| Compound | Space group | Case | Method | Near-Fermi-level density of states (DOS, window half-width ≈ 0.4 eV) [states/eV per atom] |
|---|---|---|---|---|
| ZrTaC₂ | P4/mmm, No. 123 | V_Ta (q = 0) defect, 32-atom cell | PBE | 0.236 |